Simulation summary

Q: What does N12 give for an Al4 Pt1 Si1(101̄0) slab [R3̄m, rhombohedral] (slab thickness = 3.7 Å)?
A: The DOS within ~0.2 eV of EF is 0.405 states/eV per atom.

Task: estimate the DFT-PBEsol result for a L10 TaIr(110) slab (slab thickness = 4.0 Å).
Answer: DOS within ~0.2 eV of EF 1.107 states/eV per atom

Q: What does DFT-PBEsol give for Mg1 Ni2 Si2 Y1 [P3̄m1, trigonal]?
A: The DOS within ~0.2 eV of EF is 0.522 states/eV per atom, the modulus of rigidity (Hill average) is 68.27 GPa, the modulus of elasticity (Hill average) is 172.5 GPa, the C11 is 246.4 GPa, the C12 is 85.52 GPa and the C13 is 67.61 GPa.

Q: What does vdW-DF3-opt2 give for a (100) film of HfGeTe (about 10 Å thick, with Pb for the outermost Ge)?
A: The DOS within ~0.2 eV of EF is 0.358 states/eV per atom.

Q: What does DFT-PBEsol give for an Al3 Co1 Ru2(112̄0) slab [P3̄m1, trigonal] (slab thickness = 10.4 Å)?
A: The DOS within ~0.2 eV of EF is 0.849 states/eV per atom, the spin polarisation of the electronic states near the Fermi level is -28.34 % and the maximum spin magnetic moment on a single atom is 0.734 μ_B.

Q: What does TM give for Bi2 Ca1 Sn2 [R3̄m, rhombohedral]?
A: The DOS within ~0.2 eV of EF is 0.105 states/eV per atom.

Task: estimate the DFT-HSE06 result for a Ga2 Mg6 Mn1(101̄0) slab [P6̄2m, hexagonal] (slab thickness = 6.9 Å) (remark: not the ground state).
Answer: DOS within ~0.2 eV of EF 0.425 states/eV per atom, spin polarisation of the electronic states near the Fermi level -10.20 % and maximum spin magnetic moment on a single atom 4.555 μ_B

Q: What does DFT-r2SCAN give for a Co1 Fe4 Ni1 Pt2(110) slab [P4mm, tetragonal] (slab thickness = 7.5 Å)?
A: The DOS within ~0.2 eV of EF is 0.683 states/eV per atom, the spin polarisation of the electronic states near the Fermi level is -61.93 % and the maximum spin magnetic moment on a single atom is 3.427 μ_B.

Q: What does DFT-PBEsol give for Ag6 In1 Sr2 [P3̄m1, trigonal] (remark: doubtful)?
A: The DOS within ~0.2 eV of EF is 0.496 states/eV per atom.

Q: What does SCAN+rVV10 give for Ca5RhPd4 [P4/mmm]?
A: The DOS within ~0.2 eV of EF is 0.345 states/eV per atom.

Task: estimate the DFT-r2SCAN result for a (001) film of Au1 O3 Ra2 (thickness: approx. 13 Å, indexing: ordered cell, substitution: Sr for outermost Ra).
Answer: DOS within ~0.2 eV of EF 0.068 states/eV per atom

Q: What does optB88-vdW give for Ir5 Ta1 W4 [P4/mmm, tetragonal]?
A: The DOS within ~0.2 eV of EF is 0.541 states/eV per atom.

Q: What does DFT-r2SCAN give for an Al2 C2 Ti3 W1(112̄0) slab [P3m1, trigonal] (slab thickness = 4.5 Å)?
A: The DOS within ~0.2 eV of EF is 0.655 states/eV per atom.

Task: estimate the DFT (LDA) result for a Cr1 Mn1 Nb2(110) slab [Fm3̄m, cubic] (slab thickness = 6.5 Å).
Answer: DOS within ~0.2 eV of EF 1.151 states/eV per atom, spin polarisation of the electronic states near the Fermi level -10.94 % and maximum spin magnetic moment on a single atom 1.722 μ_B

Task: estimate the DFT-r2SCAN result for the (101) surface of Mg4SnSb [P4/mmm] (7.8 Å film).
Answer: DOS within ~0.2 eV of EF 0.190 states/eV per atom

Q: What does DFT-HSE06 give for VRh2Pt [Ama2]?
A: The DOS within ~0.2 eV of EF is 0.555 states/eV per atom.

Task: estimate the DFT (LDA) result for the (100) surface of Ag4Zn2Ga5 [C2/m] (9.5 Å film).
Answer: DOS within ~0.2 eV of EF 0.312 states/eV per atom

Q: What does DFT (LDA) give for an Au1 Ge1 Hf4 N2(112̄0) slab [P6̄m2, hexagonal] (slab thickness = 6.4 Å) (remark: doubtful)?
A: The DOS within ~0.2 eV of EF is 0.544 states/eV per atom.

Task: estimate the DFT-r2SCAN result for the (11-20) surface of Au6AgSn8 [R-3] (8.1 Å film) (remark: doubtful).
Answer: DOS within ~0.2 eV of EF 0.368 states/eV per atom

Q: What does vdW-DF3-opt2 give for Sc4GaC2Sb [P-6m2]?
A: The DOS within ~0.2 eV of EF is 0.352 states/eV per atom.

Q: What does PBEsol+SOC give for a Cr1 F6 Na1(001) slab [Fm3̄m, cubic] (slab thickness = 8.1 Å)?
A: The DOS within ~0.2 eV of EF is 0.947 states/eV per atom, the maximum spin magnetic moment on a single atom is 0.955 μ_B and the maximum absolute site-resolved orbital moment m_orb is 0.102 μ_B.

Q: What does DFT-r2SCAN give for a fluorite PaO₂(110) slab (slab thickness = 3.8 Å)?
A: The DOS within ~0.2 eV of EF is 1.475 states/eV per atom.

Task: estimate the TASK result for Mg2Y3Au3In [Amm2].
Answer: DOS within ~0.2 eV of EF 0.584 states/eV per atom

Task: estimate the DFT (LDA) result for the (10-10) surface of Hf2NbC3 [P-3m1] (11.1 Å film).
Answer: DOS within ~0.2 eV of EF 0.326 states/eV per atom